{"formula": "β-silicon nitride", "case": "(C_{Si} + Ge_{Si}) complex, charge +1, spin 1/2, about C1 symmetry, nucleus: Si with 4 N at 1.72 to 1.74 Å, 3.34 Å from the atom with the most spin", "xc": "PBEsol on HSE06 geometries", "atomic spin population (Voronoi partitioning) [electrons]": 0.002}
{"formula": "baddeleyite (zirconium oxide)", "case": "(Nb_{Zr} + V_{O}) complex, charge 0, spin 1/2, on the O site with 4 Zr at a mean 2.21 Å, about C1 symmetry, nucleus: Zr with 7 O at 2.05 to 2.28 Å, 3.41 Å from the atom with the most spin", "xc": "DD-PBE0 on HSE06 geometries", "atomic spin population (Voronoi partitioning) [electrons]": 0.008}
{"formula": "4H-SiC", "sg": "P63mc", "case": "Cd on Si's site, 4H polytype, charge 0, spin 1, on the hexagonal site of Si, about Cs symmetry, nucleus: C with 3 Si at 1.84 to 1.86 Å and 1 Cd at 2.20 Å, with the most spin, mean of 3 alike", "xc": "r²SCAN on HSE06 geometries", "atomic spin population (Voronoi partitioning) [electrons]": 0.390}
{"formula": "gallium(III) phosphide (GaP)", "case": "(Si_{Ga} + V_{Ga}) complex, charge +1, spin 3/2, about Cs symmetry, nucleus: Si with 4 P at 2.26 to 2.29 Å, part of the defect, 5.97 Å from the atom with the most spin", "xc": "HSE06", "remark": "the ground state is unsure", "atomic spin population (Voronoi partitioning) [electrons]": 0.016, "Np↑ − Np↓ in the atom's PAW sphere [electrons]": 0.001, "integrated d spin density inside the atomic PAW sphere [electrons]": 0.002}
{"formula": "HfO2", "sg": "Pca21", "case": "Ta on Hf's site next to Y on Hf's site, charge +1, spin 1/2, about C1 symmetry, nucleus: Hf with 7 O at 2.08 to 2.25 Å, 2.11 Å from the atom with the most spin", "xc": "DD-PBE0 on HSE06 geometries", "remark": "the electron may be partly the host's own", "atomic spin population (Voronoi partitioning) [electrons]": -0.010}
{"formula": "zircon-type hafnium orthosilicate", "case": "(F_{O} + F_{O}) complex, charge +1, spin 1/2, about C2 symmetry, nucleus: Si with 2 O at 1.63 Å and 2 F at 1.79 Å, with the most spin", "xc": "r²SCAN on HSE06 geometries", "remark": "this charge is never the stable one", "atomic spin population (Voronoi partitioning) [electrons]": 0.562}
{"formula": "silicon (Si)", "case": "(C_{Si} + Te_{Si}) complex, charge +1, spin 1/2, about C3v symmetry, nucleus: Si with 4 Si at 2.34 to 2.41 Å, 3.76 Å from the atom with the most spin, mean of 6 alike", "xc": "HSE06", "remark": "sensitive to the k-mesh", "atomic spin population (Voronoi partitioning) [electrons]": 0.009, "spin-up minus spin-down s occupation in the atom's PAW sphere [electrons]": 0.001, "Np↑ − Np↓ in the atom's PAW sphere [electrons]": 0.003}
{"formula": "germanium (Ge)", "case": "(S_{Ge} + Si_{Ge}) complex, at the measured lattice, charge +1, spin 1/2, about Cs symmetry, nucleus: Ge with 3 Ge at 2.42 Å, with the most spin", "xc": "PBEsol on HSE06 geometries", "atomic spin population (Voronoi partitioning) [electrons]": 0.298}
{"formula": "antiferrodistortive strontium titanium oxide", "case": "Mo_{Ti}, charge -1, spin 3/2, about C4h symmetry, nucleus: Mo with 6 O at 2.02 Å, part of the defect and with the most spin", "xc": "r²SCAN on HSE06 geometries", "remark": "some of the distortion may be the host's own", "atomic spin population (Voronoi partitioning) [electrons]": 1.654}
{"formula": "ordered Hf0.5Zr0.5O2", "sg": "Pc, No. 7", "case": "(La_{Hf} + H_{i}) complex, polar orthorhombic phase, Hf and Zr in alternate (001) planes, charge +1, spin 1/2, about C1 symmetry, nucleus: La with 8 O at 2.30 to 2.94 Å and 1 H at 2.92 Å, part of the defect, 2.31 Å from the atom with the most spin", "xc": "PBEsol on HSE06 geometries", "remark": "a lower, rearranged state exists", "atomic spin population (Voronoi partitioning) [electrons]": 0.035}
{"formula": "rutile stannic oxide", "case": "In_{Sn}, charge +1, spin 1, about C2v symmetry, nucleus: Sn with 6 O at 2.05 to 2.08 Å, 3.64 Å from the atom with the most spin, mean of 4 alike", "xc": "PBEsol on HSE06 geometries", "remark": "not a gapped ground state in this method", "atomic spin population (Voronoi partitioning) [electrons]": -0.001}
{"formula": "Si2N2O", "sg": "Cmc21", "case": "Mn on Si's site, charge 0, spin 3/2, about C1 symmetry, nucleus: Si with 1 O at 1.62 Å and 3 N at 1.72 to 1.73 Å, 3.13 Å from the atom with the most spin", "xc": "PBEsol on HSE06 geometries", "atomic spin population (Voronoi partitioning) [electrons]": 0.014}
{"formula": "indium(III) phosphide (InP)", "case": "(B_{In} + H_{i}) complex, charge 0, spin 1/2, about C3v symmetry, nucleus: P with 4 In at 2.55 to 2.56 Å, 4.02 Å from the atom with the most spin, mean of 3 alike", "xc": "r²SCAN on HSE06 geometries", "remark": "this charge is never the stable one", "atomic spin population (Voronoi partitioning) [electrons]": 0.025}
{"formula": "cubic Y2O3", "sg": "Ia-3", "case": "F on O's site next to a vacancy of O, charge 0, spin 1/2, about C1 symmetry, nucleus: O with 4 Y at 2.21 to 2.29 Å, 4.4 Å from the atom with the most spin", "xc": "r²SCAN on HSE06 geometries", "atomic spin population (Voronoi partitioning) [electrons]": 0.051}
{"formula": "A-type lanthanum(III) oxide", "case": "Sn_{La}, charge -2, spin 1/2, about C1 symmetry, nucleus: La with 7 O at 2.32 to 2.81 Å, 4.03 Å from the atom with the most spin, mean of 2 alike", "xc": "HSE06", "remark": "this charge is never the stable one", "atomic spin population (Voronoi partitioning) [electrons]": 0.005, "Np↑ − Np↓ in the atom's PAW sphere [electrons]": 0.001, "integrated d spin density inside the atomic PAW sphere [electrons]": 0.003, "f-orbital spin population in the atom's PAW sphere [electrons]": 0.001}
{"formula": "rutile TiO2", "sg": "P42/mnm", "case": "Mg on Ti's site next to a vacancy of O, charge -1, spin 1/2, about C1 symmetry, nucleus: Ti with 6 O at 1.88 to 2.02 Å, 2.93 Å from the atom with the most spin", "xc": "PBEsol on HSE06 geometries", "atomic spin population (Voronoi partitioning) [electrons]": 0.090}